## CaEu4N3 (R3m, No. 160)
r²SCAN results
remark: the magnetic order is undecided
total magnetic moment per atom: 0.00 μ_B/atom

## Hf2Pt2In (P4/mbm)
PBE results
total magnetic moment per atom: 0.00 μ_B/atom

## Pb3Eu2Te5 (I4/mmm, No. 139)
r2SCAN+rVV10 results
remark: the magnetic order is undecided
total magnetic moment per atom: 1.40 μ_B/atom

## Li4In (C2/m, No. 12)
r²SCAN results
total magnetic moment per atom: 0.00 μ_B/atom

## Eu2BrClF2 (Pmma, No. 51)
r²SCAN results
remark: the magnetic order is undecided
total magnetic moment per atom: 2.33 μ_B/atom

## Ba3SrNb2O9 (P63/m)
r²SCAN results
total magnetic moment per atom: 0.00 μ_B/atom

## VWOs (Pnma, No. 62)
r²SCAN results
total magnetic moment per atom: 0.00 μ_B/atom

## UB2N (R-3m)
r²SCAN results
total magnetic moment per atom: 0.00 μ_B/atom

## NdCuZnP2 (P3m1, No. 156)
PBE results
remark: 4f moments left out
total magnetic moment per atom: 0.00 μ_B/atom

## NbTeSCl2 (Cm, No. 8)
r²SCAN results
total magnetic moment per atom: 0.00 μ_B/atom

## CsLiZnS2 (P222, No. 16)
r2SCAN+rVV10 results
total magnetic moment per atom: 0.00 μ_B/atom

## Hf2Fe17 (R-3m, No. 166)
r²SCAN results
total magnetic moment per atom: 2.20 μ_B/atom